Computed values

Task: estimate the PBEsol result for HfZrSi$_2$ [P2$_1$/m, #11] (lattice parameters set to ZrTiSi$_2$ values).
Answer: near-Fermi-level density of states (DOS, window half-width ≈ 0.2 eV) 0.229 states/eV per atom